hexagonal ScZn<sub>2</sub>(11-20) surface (space group P6/mmm), 4.3 Å thick film by PBEsol -> electron work function 3.97 eV
tetragonal LaRuNiGa<sub>2</sub> (space group P4/nmm), neutral Ru on the Ga site (5-fold site), 30-atom supercell by r2SCAN -> DOS near E<sub>F</sub> (about ±0.4 eV) 0.693 states/eV per atom
tetragonal Y<sub>4</sub>CS<sub>3</sub> (space group I4/mmm) by PET-OMat-S (machine-learned potential) -> ΔE<sub>f</sub> -1.67 eV per atom
Zr2TaMoC4 (space group P1), Ti substituting for Ta, 1 in 4 by BLYP (remark: doubtful: the cells may differ in a second way, such as a distortion that only some of them made, so their differences needn't come from the stated change) -> DOS near E<sub>F</sub> (about ±0.4 eV) 0.348 states/eV per atom
monoclinic Co<sub>2</sub>Pt<sub>2</sub>Ni<sub>3</sub> (space group C2/m) by HSE06 -> magnetic moment per atom 1.07 μB/atom
trigonal TaReSi (space group P31m), neutral Re on the Si site (6-fold site), 27-atom supercell by HSE03 -> DOS near E<sub>F</sub> (about ±0.4 eV) 0.451 states/eV per atom
orthorhombic Mg<sub>2</sub>RhIn<sub>3</sub> (space group Pmma), neutral interstitial N atom, 24-atom supercell by r2SCAN -> DOS near E<sub>F</sub> (about ±0.4 eV) 0.303 states/eV per atom
trigonal Ag<sub>5</sub>Cu<sub>4</sub> (space group P31m) by N12 -> DOS near E<sub>F</sub> (about ±0.2 eV) 0.241 states/eV per atom
orthorhombic TiWCoNi (space group Pmmm) by r2SCAN -> atomic volume 12.9 A^3/atom
Fr2CdTe2 (space group Ibam) by HSE06 -> lattice constant a 8.142 Å, length of lattice vector b 15.73 Å, c lattice constant 7.550 Å
Ag7Al3 (space group Pmm2) by r2SCAN+D3(BJ) (remark: doubtful) -> DOS near E<sub>F</sub> (about ±0.2 eV) 0.264 states/eV per atom
tetragonal Hf<sub>2</sub>MoSi<sub>2</sub> (space group P4/mbm) by r2SCAN -> atomic volume 16.6 A^3/atom